Calculated properties

gaseous CH3SCH2; ωB97M-V//ωB97X-D3(BJ) (remark: not checked against measurements); adiabatic electron affinity (the anion is rearranged): 2.24 eV
gaseous BH3(OMe2), name: (dimethyl ether)trihydridoboron; r²SCAN-D4//ωB97X-D3(BJ) (remark: not checked against measurements; the ion is at best metastable; a dipole-bound anion wouldn't show in this basis); adiabatic electron affinity (the anion is in loosely held pieces): -0.29 eV
gaseous ZrF2(OH)2, name: difluorodihydroxozirconium; ωB97M-V//ωB97X-D3(BJ) (remark: not checked against measurements; the ion is at best metastable; a dipole-bound anion wouldn't show in this basis); adiabatic electron affinity: -0.13 eV
gaseous CH2FCF3, name: 1,1,1,2-tetrafluoroethane; PBE0-D3(BJ)//ωB97X-D3(BJ) (remark: not checked against measurements; the ion is at best metastable); adiabatic electron affinity (the anion is much stretched): -0.55 eV; anion vertical detachment energy (the anion is much stretched): 2.80 eV
gaseous ZnH(NH2), name: amidohydridozinc; B2GP-PLYP-D3(BJ)//ωB97X-D3(BJ) (remark: not checked against measurements; more diffuse functions might bind the anion more; the ion is at best metastable); adiabatic electron affinity: -0.42 eV; anion vertical detachment energy: 0.19 eV
gaseous In(acac), name: (acetylacetonato)indium; CCSD(T)//ωB97X-D3(BJ) (remark: not checked against measurements; the ion is at best metastable); adiabatic electron affinity: 0.07 eV; anion vertical detachment energy: 0.37 eV
gaseous OiPr, name: isopropoxyl radical; CCSD(T)//ωB97X-D3(BJ); adiabatic electron affinity: 1.83 eV
gaseous SiCp, name: (cyclopentadienyl)silicon; CCSD(T)//ωB97X-D3(BJ) (remark: not checked against measurements; a ground state's spin is unsure); adiabatic electron affinity (the anion is rearranged): 0.76 eV; anion vertical detachment energy (the anion is rearranged): 1.57 eV
gaseous BH(NEt2), name: (diethylamido)hydridoboron; r²SCAN-D4//ωB97X-D3(BJ) (remark: not checked against measurements; the ion is at best metastable); adiabatic electron affinity: -0.23 eV; anion vertical detachment energy: 0.01 eV
gaseous RuH3, name: ruthenium trihydride; ωB97M-V//ωB97X-D3(BJ) (remark: not checked against measurements; a ground state's spin is unsure); adiabatic electron affinity: 1.04 eV; anion vertical detachment energy: 1.02 eV
gaseous Mo(NtBu)2Me, name: bis(tert-butylimido)(methyl)molybdenum; ωB97M-V//ωB97X-D3(BJ) (remark: not checked against measurements; a ground state's spin is unsure); adiabatic electron affinity: 1.26 eV; anion vertical detachment energy: 1.36 eV
gaseous Mo(CF3)Cl5, name: pentachloro(trifluoromethyl)molybdenum; ωB97M-V//ωB97X-D3(BJ) (remark: not checked against measurements; far from the other functionals); adiabatic electron affinity: 4.81 eV; anion vertical detachment energy: 4.98 eV
gaseous NiCp, name: (cyclopentadienyl)nickel; ωB97M-V//ωB97X-D3(BJ) (remark: not checked against measurements; a ground state's spin is unsure); adiabatic electron affinity: 0.61 eV; anion vertical detachment energy: 0.71 eV
gaseous AlHMe2, name: hydridodimethylaluminium (DMAH); r²SCAN-D4//ωB97X-D3(BJ) (remark: not checked against measurements; the ion is at best metastable); adiabatic electron affinity: 0.17 eV; anion vertical detachment energy: 0.82 eV
gaseous SiMe2(CF3), name: dimethyl(trifluoromethyl)silicon; ωB97M-V//ωB97X-D3(BJ); adiabatic electron affinity: 1.81 eV
gaseous As(OEt)3, name: triethoxyarsine; r²SCAN-D4//ωB97X-D3(BJ) (remark: not checked against measurements; the ion is at best metastable); adiabatic electron affinity: -0.08 eV; anion vertical detachment energy: 1.76 eV